DFT results

When an ordered SnSe0.2Te0.8(11-20) slab (R-3m) (8.8 Å film) is calculated with r2SCAN (remark: doubtful), the computed E_g^dir is 0.734 eV.

We ran LDA on a sheet of ordered InSe0.5S0.5 (C2/m) (1 layer) and found that its computed E_g^dir is 1.712 eV.